Simulation summary

As measured, In2O3 (Ia-3) has a formation enthalpy of -926 kJ/mol (C-M2O3 type, 298 K). We ran DFT-r2SCAN on c-In2O3 (remark: doubtful: it includes the strain energy of another functional's geometry) and found that its energy of formation is -1.87 eV/atom.
We ran GFN1-xTB (tight binding) on InGaP2 [#156] (under biaxial strain of +4.5% in the (0001) plane) and found that its volume is 25.7 Å³/atom.